Simulation summary

According to transition-state theory on optB88-vdW//r2SCAN+rVV10 (no better than guessing on published processes), the initial uptake of tricarbonyl(trimethylenemethane)ruthenium after the inhibitor trimethoxy(propyl)silane (100 Pa; a layer with a one-molecule gap in each cell wherever it stays) on clean (0001) surface of ruthenium in comparison with amorphous HfO2 bearing 6.7 OH per square nanometer (P_prec = 10 Pa) (remark: r2SCAN+rVV10 missed its lab check on sticking probabilities; first steps on ideal surfaces, not a film's selectivity; one patch of a glass that a learned potential made; this approach missed its lab check on selectivity; uptake on Ru(0001) may be too high) has a log10 of the ratio of the uptake rate on Ru(0001) to that on HfO2 at 150 °C of 11.7.